formula & symmetry & system & functional & remark & energy of formation [eV] \\
\hline
rhombohedral gallium aluminum oxide GaAlO3 & R32, no. 155 & neutral vacant Ga site (Va_Ga), 40-atom simulation cell, with respect to the elemental phases & PBEsol & - & 9.02 \\
trigonal ordered ZnS0.5Te0.5 & P3m1, no. 156 & neutral antisite Te on the S sublattice (Te_S), 36-atom simulation cell, with respect to the elemental phases & PBEsol & doubtful & 0.68 \\
NaAg2 & Fd-3m & neutral N interstitial, 24-atom cell, Na-rich & PBEsol & - & 2.56 \\
LaNi2B2C & I4/mmm & neutral La vacancy, 30-atom cell, from the pure elements & PBEsol & - & 4.82 \\
tetragonal GeSi5 & I-4m2, no. 119 & neutral antisite Si on the Ge sublattice (Si_Ge), supercell of 30 atoms, under silicon-rich conditions & PBE & - & 0.00 \\
rhombohedral sodium lithium niobium oxide NaLiNb2O6 & R3, no. 146 & neutral antisite Na on the Li sublattice (Na_Li), 40-atom simulation cell, with respect to the elemental phases & LDA & - & 0.35 \\
trigonal In4SSeTe2 & P3m1, no. 156 & neutral vacant Te site (Va_Te) (site 2 of 2), 32-atom simulation cell, with respect to the elemental phases & vdW-DF2 & doubtful: it includes the strain energy of another functional's geometry & 0.60 \\
triclinic As5Ga6Sb & P1, no. 1 & neutral Cu interstitial defect (Cu_i), 24-atom simulation cell, with respect to the elemental phases & MACE-MPA-0 (machine-learned potential) & - & 1.12 \\
tetragonal ordered Sn0.2Si0.8C & I-4m2, no. 119 & neutral vacant C site (Va_C) (site 1 of 3), 50-atom simulation cell, with respect to the elemental phases & PET-OMat-S (machine-learned potential) & - & 3.51 \\
rhombohedral scandium(III) telluride & R-3m, no. 166 & neutral vacant Sc site (Va_Sc), supercell of 35 atoms, under tellurium-rich conditions & LDA & doubtful: it includes the strain energy of another functional's geometry & 1.43 \\
NbS2Se4TaW & - & neutral vacant S site (Va_S) (next to 2 Ta and 1 W) in a sheet, 27-atom simulation cell, with respect to the elemental phases & PET-OMat-S (machine-learned potential) & - & 3.10 \\
trigonal GeSi2 & P3m1, no. 156 & neutral antisite Si on the Ge sublattice (Si_Ge) (site 2 of 4), supercell of 48 atoms, under germanium-rich conditions & r²SCAN & doubtful: it includes the strain energy of another functional's geometry & -0.07 \\
cubic calcium hafnium oxide Ca6HfO8 & Fm-3m, no. 225 & neutral vacant Ca site (Va_Ca), 30-atom simulation cell, with respect to the elemental phases & PBEsol & - & 8.82 \\
C15 TaV2 & Fd-3m, no. 227 & neutral vacant Ta site (Va_Ta), supercell of 24 atoms, under tantalum-rich conditions & TPSS & doubtful: it includes the strain energy of another functional's geometry & 6.02 \\
SiSn & F-43m & neutral Si-on-Sn antisite, 32-atom cell, Sn-rich & PBEsol & - & -0.30 \\
hexagonal yttrium lutetium chloride YLuCl6 & P-6, no. 174 & neutral vacant Cl site (Va_Cl) (next to 8 Cl, 2 Lu and 1 Y), 24-atom simulation cell, with respect to the elemental phases & PBEsol & doubtful: it relaxed to a cell whose proportions differ from the given one's by over 8% & 3.88 \\
trigonal titanium oxide Ti3O & P-31c, no. 163 & neutral vacant Ti site (Va_Ti), supercell of 48 atoms, under titanium-rich conditions & r²SCAN & - & 3.00 \\
monoclinic ordered Si0.5Ge0.375Sn0.125 & Cm, no. 8 & neutral vacant Sn site (Va_Sn), 32-atom simulation cell, with respect to the elemental phases & PBE & doubtful: it includes the strain energy of another functional's geometry & 1.71 \\
tetragonal scandium indium aluminum nitride Sc3InAl2N6 & P4mm, no. 99 & neutral interstitial N (N_i), 48-atom simulation cell, with respect to the elemental phases & LDA & doubtful: it includes the strain energy of another functional's geometry & 4.37 \\
LiYS2 & R-3m & neutral S vacancy, 28-atom cell, from the pure elements & PET-MAD-S 1.6 (machine-learned potential) & - & 4.83 \\
trigonal ordered WS1.5Se0.5 & P3m1, no. 156 & neutral antisite Se on the W sublattice (Se_W) (next to 6 S), 24-atom simulation cell, with respect to the elemental phases & r2SCAN+D3(BJ) & - & 6.29 \\
hexagonal CLi2Se3 & P63/mcm, no. 193 & neutral vacant Se site (Va_Se), 36-atom simulation cell, with respect to the elemental phases & SevenNet-0 (machine-learned potential) & - & 0.52 \\
H2MnO2 & - & neutral vacant O site (Va_O) in a sheet, 35-atom simulation cell, with respect to the elemental phases & PBEsol & not the ground state & 3.46 \\
gallium selenide & - & neutral vacant Se site (Va_Se) in a sheet, supercell of 36 atoms, under gallium-rich conditions & PBEsol & - & 1.62 \\
TiVZn6 & P4/mmm & neutral Zn vacancy (next to 2 Ti, 2 V and 8 Zn), 32-atom cell, from the pure elements & MACE-MPA-0 (machine-learned potential) & - & 1.66 \\
C2Pb3Si & - & neutral antisite Pb on the Si sublattice (Pb_Si) in a sheet, 24-atom simulation cell, with respect to the elemental phases & RPBE & - & 1.00 \\
hexagonal niobium sulfide Nb3S4 & P63/m, no. 176 & neutral C interstitial defect (C_i), supercell of 28 atoms, under niobium-rich conditions & PBEsol & doubtful: it includes the strain energy of another functional's geometry & 2.69 \\
trigonal zirconium tin selenide ZrSnSe4 & P-3m1, no. 164 & neutral antisite Sn on the Zr sublattice (Sn_Zr), 24-atom simulation cell, with respect to the elemental phases & LDA & doubtful: it includes the strain energy of another functional's geometry & 3.58 \\
rocksalt niobium carbide & Fm-3m, no. 225 & neutral interstitial C (C_i), supercell of 32 atoms, under niobium-rich conditions & PBE & - & 6.01 \\
TiAg & P4/nmm & neutral C interstitial, 32-atom cell, Ag-rich & PET-OMAD-S (machine-learned potential) & - & -0.46 \\
cubic intermetallic PtZn2 & Fm-3m, no. 225 & neutral N interstitial defect (N_i), 24-atom simulation cell, with respect to the elemental phases & MACE-MPA-0 (machine-learned potential) & - & 2.03 \\
C3PbSi3Sn & - & neutral antisite Si on the C sublattice (Si_C) (site 2 of 3) in a sheet, 32-atom simulation cell, with respect to the elemental phases & MACE-MPA-0 (machine-learned potential) & - & 1.99 \\